An O atom (bonded to 2 In and 1 Ga; 2.82 Å from the defect) at an O vacancy (charge 0; the missing O was bonded to 2 Ga and 2 Zn; nearest metals Ga at 1.5 Å, Ga at 1.6 Å, Zn at 2.5 Å, Zn at 3.3 Å and Zn at 3.6 Å) in amorphous InGaZnO4 of low density (5.24 g/cm³) was studied in DFT (r2SCAN) (remark: such values missed their lab check; a learned potential made the glass), where its C_Q (e²qQ/h) of ¹⁷O equals 4.63 MHz and its asymmetry η_Q of the quadrupole coupling tensor equals 0.54.